First-principles data

BiCl3 adsorbed on the hydroxylated α-Al2O3 (0001) surface (15.3 bridging OH nm⁻²), molecularly adsorbed at 0.73 per nm²
functional: r²SCAN+rVV10
remark: not checked against measurements
adsorption energy (negative if bound): -1.98 eV

SiH(NMe2)3 adsorbed on α-cristobalite SiO2(101) with 4.9 Si-CH3 per nm², molecularly adsorbed at 0.61 per nm²
functional: ωB97M-V//r²SCAN+rVV10
remark: not checked against measurements
adsorption energy (negative if bound): -0.69 eV

CH3I adsorbed on Cu(111)
functional: RPBE//rev-vdW-DF2
remark: the same calculation in rev-vdW-DF2 missed its lab check
adsorption energy (negative if bound): 0.12 eV
formation energy (against CH4(g), HI(g) and H2(g)): 0.85 eV

NH3 adsorbed on silicon (100)-(2×1) with one NH2 and one H on every dimer, the NH2 groups lined up on the same side of the row, molecularly adsorbed at 0.85 per nm²
functional: RPA@PBEsol//r²SCAN+rVV10
remark: not checked against measurements
adsorption energy (negative if bound): -0.31 eV

CH3 adsorbed on Ru(0001), with a full layer of H in fcc hollows, coverage 0.99 per nm², intact
functional: rev-vdW-DF2
remark: not checked against measurements; at best metastable, as a reacted form is lower in r2SCAN+rVV10
adsorption energy (negative if bound): -1.22 eV

acetic acid adsorbed on Si0.5Ge0.5(100)-(2×1), with one H on each dimer atom, coverage 0.82 per nm², intact
functional: RPBE-D3//r²SCAN+rVV10
remark: not checked against measurements; one random arrangement of the alloy; at best metastable, as a reacted form is lower in r2SCAN+rVV10
adsorption energy (negative if bound): -0.28 eV

MoO2Cl adsorbed on Mo(110) precovered with 8.0 O per nm², 1.12 nm² cell
functional: rev-vdW-DF2
remark: this method missed its lab check on clean surfaces; the layer rearranges into a higher form than its reference, and a lower one may exist
adsorption energy (negative if bound): -4.23 eV

H2O adsorption on fluorinated bixbyite In2O3(111), bridging F coverage 3.4 nm⁻², molecularly adsorbed at 0.56 per nm²
functional: HSE06-D3//r²SCAN+rVV10
remark: not checked against measurements
adsorption energy (negative if bound): -1.15 eV

atomic O adsorbed on bare Ge(111), with adatoms and rest atoms (2×2), surface coverage 0.60 /nm²
functional: RPBE-D3//r²SCAN+rVV10
remark: the same calculation in r2SCAN+rVV10 missed its lab check
adsorption energy (negative if bound): -5.19 eV
adsorption energy (against half a free O2 molecule): -2.30 eV

EtOH adsorbed on fluorinated wurtzite ZnO(10-10), with 11.9 F per nm², molecularly adsorbed at 0.75 per nm²
functional: r²SCAN+rVV10
remark: not checked against measurements; the surface is metastable, as it has a lower form
adsorption energy (negative if bound): -1.13 eV

AlHI2/RuAl(100) (Al-terminated)
functional: rev-vdW-DF2
remark: this method missed its lab check
adsorption energy (negative if bound): -2.80 eV
formation energy (against Al(s), HI(g) and H2(g)): -4.23 eV

PH3 on the chlorinated monoclinic HfO2 (-111) surface (Cl: 2.3 terminal, 6.9 bridging per nm²), molecularly adsorbed at 0.76 per nm²
functional: rev-vdW-DF2//r²SCAN+rVV10
remark: not checked against measurements
adsorption energy (negative if bound): -0.22 eV

adsorbed CH3NC(CH3)NCH2 on Rh(111)
functional: rev-vdW-DF2
remark: this method missed its lab check
adsorption energy (negative if bound): -3.04 eV
formation energy (against CH4(g), NH3(g) and H2(g)): 3.10 eV

SiHCl3 on β-Si3N4(0001) with surface coverages of 6.0 OH/nm² and 6.0 NH/nm², molecularly adsorbed at 0.67 per nm²
functional: ωB97M-V//r²SCAN+rVV10
remark: not checked against measurements; the surface is metastable, as it has a lower form
adsorption energy (negative if bound): -0.53 eV

adsorbed N2H4 on clean anatase-TiO2(101), molecularly adsorbed at 0.86 per nm²
functional: HSE06-D3//r²SCAN+rVV10
adsorption energy (negative if bound): -1.43 eV

CH3Cl adsorbed on Si-terminated C49-TiSi2(021) (axes a < c < b)
functional: r²SCAN+rVV10//rev-vdW-DF2
remark: the same calculation in rev-vdW-DF2 missed its lab check
adsorption energy (negative if bound): -0.29 eV
formation energy (against CH4(g), HCl(g) and H2(g)): 0.66 eV

atomic H adsorbed on bare bixbyite Y2O3(111), surface coverage 0.52 /nm²
functional: r²SCAN+rVV10
remark: not checked against measurements
adsorption energy (negative if bound): -2.05 eV
adsorption energy (against half a free H2 molecule): 0.28 eV

clean beta-phase Ga2O3(010) substrate after CF2 adsorption, molecularly adsorbed at 0.73 per nm²
functional: r²SCAN+rVV10 in VASP
remark: not checked against measurements; the surface is metastable, as it has a lower form; at best metastable, as a reacted form is lower in r2SCAN+rVV10; a bond of the surface opens
adsorption energy (negative if bound): -2.72 eV

CH2 adsorbed on clean cubic TaN(100) (distorted), molecularly adsorbed at 0.65 per nm²
functional: RPBE
remark: the same calculation in r2SCAN+rVV10 missed its lab check; the thin slab distorts; the surface is metastable, as it has a lower form
adsorption energy (negative if bound): -3.76 eV

EtOH adsorbed on bare TiN(111), ending in Ti, molecularly adsorbed at 1.08 per nm²
functional: rev-vdW-DF2
remark: the same calculation in r2SCAN+rVV10 missed its lab check; at best metastable, as a reacted form is lower in r2SCAN+rVV10
adsorption energy (negative if bound): -1.14 eV

SiCl3CH2CHCH2 adsorbed on Si-terminated MnP-type RhSi(011) (axes b < a < c)
functional: RPBE//rev-vdW-DF2
remark: the same calculation in rev-vdW-DF2 missed its lab check
adsorption energy (negative if bound): 0.12 eV
formation energy (against CH4(g), SiH4(g), HCl(g) and H2(g)): 1.25 eV

HCN adsorbed on the mixed aluminum/nickel-terminated (110) face of NiAl already covered with 7.5 Al(CH3) species per square nanometer, slab cell with a surface area of 0.94 nm²
functional: r²SCAN+rVV10//rev-vdW-DF2
remark: the same calculation in rev-vdW-DF2 missed its lab check on clean surfaces; an adsorbed state may be short-lived
adsorption energy (negative if bound): -0.64 eV
change in adsorption energy from the clean surface (positive if weaker): 0.88 eV

NH3 on hydroxylated monoclinic ZrO2(-111) with 4.5 bridging OH per nm², molecularly adsorbed at 0.75 per nm²
functional: RPBE-D3//r²SCAN+rVV10
remark: not checked against measurements; a bond of the surface opens
adsorption energy (negative if bound): -1.20 eV

BH2N(C(CH3)(NCH3))(CH3) adsorbed on the Ni(111) surface
functional: r²SCAN+rVV10//rev-vdW-DF2
remark: the same calculation in rev-vdW-DF2 missed its lab check
adsorption energy (negative if bound): -2.85 eV
formation energy (against BH3(g), NH3(g), CH4(g) and H2(g)): 0.93 eV